First-principles data

Calculations on MoOCl$_4$ on Mo(321) with 10.8 preadsorbed NH per nm² (in-plane cell area 1.11 nm²) with RPBE//rev-vdW-DF2 (remark: the same calculation in rev-vdW-DF2 missed its lab check on clean surfaces; the layer rearranges into a higher form than its reference, and a lower one may exist; a pose with a barely broken bond is lower; an adsorbed state may be short-lived; it may split as it lands) yield a change in adsorption energy from the clean surface (positive if weaker) of 3.01 eV.
With r2SCAN+rVV10//rev-vdW-DF2, we obtain for CHOH on O/Ru(0001) at an O precoverage of 5.9 atoms/nm² (in-plane cell area 1.02 nm²) (remark: the same calculation in rev-vdW-DF2 missed its lab check on clean surfaces; an adsorbed state may be short-lived) a change in adsorption energy from the clean surface (positive if weaker) of 0.03 eV.